Calculated properties

W6Se3S (space group No. 38) was studied in HISS (remark: doubtful: it includes the strain energy of another functional's geometry), where its alloy formation enthalpy from the I4/mmm parent compounds W3S2 and W3Se2 equals 66.34 meV/atom.
A neutral vacant N site (next to 3 Nb and 3 Ta) in NbTa2ZrN4 (space group No. 187) (32-atom cell, from the pure elements) was studied in HSE06 (remark: doubtful: it includes the strain energy of another functional's geometry), where its formation energy equals 3.27 eV.
Within WC, gallium (010) (space group No. 63) (16.0 Å film) (remark: doubtful: it includes the strain energy of another functional's geometry) is found to have a surface formation energy of 0.73 J/m². Experiment gives Ga (Cmce) a mean surface energy of 0.77 J/m² (293 K).
Within HISS, MgSc2Zn (space group P4/mmm) (remark: doubtful) is found to have a Fermi-surface average of vF of 3.518 10⁵ m/s.
Within PBEsol+SOC, the (0001) surface of Fe9PtPd2 (space group P-3m1) (6.4 Å film) is found to have a WF of 4.90 eV.
Within PBEsol, W replacing Nb in NbTa2Si2 (space group No. 127) (1 in 6) is found to have a N(E) within ~0.4 eV of EF of 0.559 states/eV per atom.
Mg replacing Mn in Pd5MnS (space group No. 123) (1 in 4) was studied in BLYP (remark: doubtful: it includes the strain energy of another functional's geometry), where its energy of substitution equals -1.37 eV.
tetragonal cerium niobate (001) (5.6 Å film) was studied in TASK, where its VBM depth below vacuum equals 3.13 eV.